Calculated properties

Ga4Te5S (P1) by LDA → effective mass of electrons 0.13 m₀
P-AuBr, ultrathin sheet, 2 layers by vdW-DF-cx → effective mass of electrons 0.75 m₀
W2MoS5Te (Cm), sheet, 1 layer by GLLB-SC → effective mass of electrons 0.45 m₀
rhombohedral Sn3Se5S (#146) by r2SCAN+D3(BJ) → effective mass of electrons 0.29 m₀
monoclinic SnGe2N4 (#11) by GGA-PBEsol → effective mass of electrons 0.19 m₀
MgZnSi2O6 (I222) by LDA → effective mass of electrons 0.49 m₀
WMoSeTe3 (Imm2) by rev-vdW-DF2 → effective mass of electrons 0.62 m₀
monoclinic HfGeSi4N8 (#6) by MS2 → effective mass of electrons 0.52 m₀
rhombohedral B2NP (#160) by GGA-PBEsol (remark: doubtful: the gap is so narrow that the bands may be inverted) → effective mass of electrons 0.39 m₀
rhombohedral CrSiTe3 (#148), ultrathin sheet, 2 layers by r2SCAN+rVV10 → effective mass of electrons 0.35 m₀
trigonal Sc2Ge2SeS4 (#156) by rVV10 → effective mass of electrons 0.35 m₀
monoclinic MgHgI4 (#11) by LDA → effective mass of electrons 0.27 m₀
tetragonal InAl2PAs2 (#119) by GGA-PBEsol → effective mass of electrons 0.11 m₀
triclinic As3PNb4O16 (#1) by GGA-PBEsol (remark: doubtful) → effective mass of electrons 3.28 m₀
tetragonal Sr2CaMgF8 (#139) by GGA-PBEsol → effective mass of electrons 0.56 m₀
monoclinic ZnPS3 (#12) by GLLB-SC → effective mass of electrons 0.32 m₀
W2Mo2SeS3Te4, sheet by GGA-PBEsol → effective mass of electrons 0.54 m₀
Ba2ZrSnO6 (P4/mmm) by r²SCAN → effective mass of electrons 0.40 m₀
monoclinic LaLuO3 (#11) by GGA-PBE → effective mass of electrons 1.48 m₀
rhombohedral SnGeSeTe (#160) by GLLB-SC → effective mass of electrons 0.34 m₀
cubic Li8SeS3 (#221) by GGA-PBE → effective mass of electrons 0.40 m₀
tetragonal BaPbSr2Hf4O12 (#139) by LDA → effective mass of electrons 0.79 m₀
cubic Ba2TiSnO6 (#225) by RPBE → effective mass of electrons 0.47 m₀
NaBaPbReO6 (F-43m) by GGA-PBEsol → effective mass of electrons 0.83 m₀
tetragonal Ag2AlF5 (#123) by GGA-PBEsol → effective mass of electrons 0.48 m₀
monoclinic SnGeSeS3 (#6) by r2SCAN+D3(BJ) → effective mass of electrons 0.47 m₀
orthorhombic Ag2Bi2TeSCl4 (#38) by GGA-PBEsol → effective mass of electrons 0.32 m₀
orthorhombic SnGeSi4O12 (#21) by optB86b-vdW → effective mass of electrons 0.80 m₀
rhombohedral CdInAlO4 (#160) by GGA-PBE → effective mass of electrons 0.22 m₀
rhombohedral YIn2AlO6 (#146) by GGA-PBEsol → effective mass of electrons 0.30 m₀
rhombohedral Cu3TaSeS3 (#160) by LDA → effective mass of electrons 1.10 m₀
orthorhombic WMo3Te8 (#25) by r²SCAN (remark: doubtful) → effective mass of electrons 0.49 m₀